Calculated properties

BiSbSe4 (space group Cmmm, orthorhombic) was studied in GGA-PBEsol, where its density equals 6.015 g/cm³, its mean distance to the nearest neighbour equals 2.736 Å, its lattice constant a equals 9.076 Å, its lattice constant b equals 9.136 Å, its lattice constant c equals 4.306 Å and its mean distance from the Sb site to its 6 nearest neighbours equals 2.728 Å.